Computed values

DFT-r2SCAN run on Pb2FeTaO6 in P4/mmm, -3.6% biaxial strain in the (110) plane (remark: not the ground state; doubtful: two programs disagree under PBEsol) finished: Im(ñ) at 589 nm = 0.054
DFT-PBEsol run on Hf4CdC2As in P-6m2 (remark: doubtful: two programs disagree under PBEsol) finished: Im(ñ) at 589 nm = 2.558
DFT-HSE06 run on Ba2Y2O5 in P21/c, on the lattice of Ba2Bi2O5 finished: Im(ñ) at 589 nm = 0.000
DFT-PBEsol run on Li4CdN2 in C2/m, +1.2% biaxial strain in the (0001) plane (remark: doubtful) finished: Im(ñ) at 589 nm = 0.703